Computed values

compound & system & method & remark & result \\
\hline
CH3N(CH)CH2CN(CH)CH3 adsorbed on Co(0001) & - & r2SCAN+rVV10//rev-vdW-DF2 & the same calculation in rev-vdW-DF2 missed its lab check; its magnetic state may differ from rev-vdW-DF2's & formation energy (gas-phase references: CH₄, NH₃, H₂) 7.93 eV \\
adsorbed CH₃CH(CH₃)NH on Si-terminated CoSi₂(111) & - & rev-vdW-DF2 & this method missed its lab check & formation energy (gas-phase references: CH₄, NH₃, H₂) 0.89 eV \\
SiBr(CH₃)₂* on W(110) & - & rev-vdW-DF2 & this method missed its lab check; some starts fell apart, so it may be short-lived & formation energy referenced to gas-phase CH₄, SiH₄, HBr and H₂ 0.05 eV \\
self-trapped holes (a peroxide at charge +2) in amorphous In-Ga-Zn oxide (In:Ga:Zn = 1:2:1) & on atoms within a few Å of an O site at the top of the valence band, originally bonded to Zn at 1.89 Å, Zn at 1.92 Å, Zn at 1.94 Å, Fermi level at the conduction band minimum, against the perfect film & HSE06 & a learned potential made the glass; not checked against measurements, and a related check on crystals missed; one site in one model; includes a lasting rearrangement of the glass & E_f (q = +2) 4.07 eV \\
interstitial O₂ in a-InGaZnO₄ (cooling rate 270 K/ps) & site next to a void, relaxing at q = 0 to triplet O₂ with no O–metal bonds, Fermi level at the CBM, referenced to gas-phase O₂ & r2SCAN & a learned potential made the glass; not checked against measurements, and a related check on crystals missed; without dispersion; one site in one model & E_f (q = 0) 0.48 eV \\
Mo(N(CH3)2) adsorbed on Mo/Si-terminated tetragonal MoSi2(110) & - & RPBE//rev-vdW-DF2 & the same calculation in rev-vdW-DF2 missed its lab check & formation energy taking Mo(s), CH₄(g), NH₃(g) and H₂(g) as the reference states 3.08 eV \\
Al(N(CH₃)₂)2 on the Al/Co-terminated CoAl(110) surface & - & rev-vdW-DF2 & this method missed its lab check & formation energy taking Al(s), CH₄(g), NH₃(g) and H₂(g) as the reference states 1.13 eV \\
C2 on Hf/N-terminated HfN(100) & - & optB88-vdW//rev-vdW-DF2 & the same calculation in rev-vdW-DF2 missed its lab check; the program warned about an electronic state & formation energy relative to CH₄(g) and H₂(g) 3.64 eV \\
adsorbed CH₃N(CH)CH₂ on Al-terminated RuAl(100) & - & rev-vdW-DF2 & this method missed its lab check & formation energy (gas-phase references: CH₄, NH₃, H₂) 2.92 eV \\
nitrogen substituting for oxygen in amorphous indium gallium zinc oxide (In:Ga:Zn = 2:1:3) & at an O site originally bonded to In at 2.05 Å, Zn at 2.16 Å, In at 2.28 Å, In at 2.29 Å, Fermi level at the conduction band minimum, against ½N2 and ½O2 & HISS & a learned potential made the glass; not checked against measurements, and a related check on crystals missed; one site in one model & E_f (q = +1) 5.79 eV; E_f (q = -1) 4.00 eV \\
C₂H₅ on Al/Ni-terminated NiAl(110) with 4.3 preadsorbed CN per nm² & periodic surface cell of 0.94 square nanometres & optB88-vdW//rev-vdW-DF2 & the same calculation in rev-vdW-DF2 missed its lab check on clean surfaces; the search may have missed a lower arrangement of the layer & formation energy relative to CH₄(g) and H₂(g) 1.31 eV; change in E_ads with respect to the pristine surface (positive = less strongly bound) -0.11 eV \\
interstitial O in amorphous In-Zn-O with an In/Zn atomic ratio of 5/1 & at a site where it rests at charge 0 as a peroxide ion, with O bonded to In at 2.24 Å, In at 2.26 Å, In at 2.48 Å, and O bonded to Zn at 1.99 Å, In at 2.16 Å, In at 2.47 Å, Fermi level at the conduction band minimum, against ½O2 & HSE06 & a learned potential made the glass; not checked against measurements, and a related check on crystals missed; one site in one model & E_f (q = 0) 0.66 eV; E_f (q = -2) -0.46 eV \\
cyclo[CH(SiCl)CHCHCHCH] adsorbed on Si-terminated ZrSi2(021) (axes c < a < b) & - & r2SCAN+rVV10//rev-vdW-DF2 & the same calculation in rev-vdW-DF2 missed its lab check & formation energy referenced to gas-phase HCl, SiH₄, CH₄ and H₂ 4.51 eV \\
F dopant at the O site of amorphous In-Ga-O with cation ratio In:Ga = 2:1 & O site originally coordinated by Ga (1.90 Å) and three In (2.14, 2.20, 2.43 Å), EF at the CBM, referenced to ½F₂ and ½O₂ & DD-PBE0 & a learned potential made the glass; not checked against measurements; one site in one model; includes a lasting rearrangement of the glass & E_f (q = -1) 1.94 eV \\
F dopant at the O site of amorphous In-Zn-O with cation ratio In:Zn = 2:1 & n-type limit (EF at the CBM), chemical potentials set by ½F₂ and ½O₂, original first shell of the O site: Zn at 1.90 Å, In at 2.05 and 2.08 Å & HISS & a learned potential made the glass; not checked against measurements; one site in one model & E_f (q = +1) -1.04 eV \\
nitrogen substituting for oxygen in amorphous indium gallium zinc oxide (In:Ga:Zn = 1:4:1) & EF = EC, relative to ½N₂ and ½O₂, O site with neighbors Zn (1.96 Å), Zn (1.98 Å), Ga (2.02 Å) and In (2.17 Å) in the pristine host & HISS & a learned potential made the glass; not checked against measurements, and a related check on crystals missed; one site in one model; includes a lasting rearrangement of the glass & E_f (q = +1) 6.20 eV \\
interstitial O in amorphous In-Ga-O with an In/Ga atomic ratio of 3/1 & at a site where it rests at charge 0 as a peroxide ion, with O bonded to In at 2.12 Å, In at 2.13 Å, In at 2.63 Å, and O bonded to In at 2.16 Å, In at 2.41 Å, In at 2.54 Å, Fermi level at the conduction band minimum, against ½O2 & r2SCAN & a learned potential made the glass; not checked against measurements, and a related check on crystals missed; one site in one model & E_f (q = 0) 0.74 eV; E_f (q = -2) -0.11 eV \\
cyclo[C(C(C)(CH))CHCHC(CH₂)CHCH]/Ru(0001) adsorption system & - & RPBE//rev-vdW-DF2 & the same calculation in rev-vdW-DF2 missed its lab check & formation energy relative to CH₄(g) and H₂(g) 12.48 eV \\
OH/Rh(111) with 1.9 acac nm⁻² preadsorbed & 1.57 nm² cell, acac: acetylacetonate & optB88-vdW//rev-vdW-DF2 & the same calculation in rev-vdW-DF2 missed its lab check on clean surfaces & formation energy relative to H₂O(g) and H₂(g) -0.21 eV \\
c-CCH₂CH₂CHCCH₂CH₂CH/Ir(111) & - & rev-vdW-DF2 & this method missed its lab check & formation energy relative to CH₄(g) and H₂(g) 6.22 eV \\
SiCl* on Mo(110) & - & RPBE//rev-vdW-DF2 & the same calculation in rev-vdW-DF2 missed its lab check; some starts fell apart, so it may be short-lived & formation energy (gas-phase references: SiH₄, HCl, H₂) -2.03 eV \\
Mo(H₂O)(NH₂) on Mo/N-terminated β-Mo₂N(001) & - & r2SCAN+rVV10//rev-vdW-DF2 & the same calculation in rev-vdW-DF2 missed its lab check & formation energy taking Mo(s), NH₃(g), H₂O(g) and H₂(g) as the reference states -0.57 eV \\
F interstitial in amorphous In-Ga-Zn-O (In:Ga:Zn = 4:1:1) & fluoride site at q = -1, bond lengths F–Ga 1.88 Å and F–In 2.32 Å, EF at the CBM, referenced to ½F₂ & HSE06 & a learned potential made the glass; not checked against measurements; one site in one model & E_f (q = -1) -2.57 eV \\
N on O's site in amorphous In-Ga-Zn oxide (In:Ga:Zn = 4:2:3) & at an O site originally bonded to Ga at 1.82 Å, Zn at 1.97 Å, Zn at 2.02 Å, In at 2.26 Å, Fermi level at the conduction band minimum, against ½N2 and ½O2 & r2SCAN & a learned potential made the glass; not checked against measurements, and a related check on crystals missed; a single hole may be bound too weakly; one site in one model & E_f (q = 0) 4.89 eV \\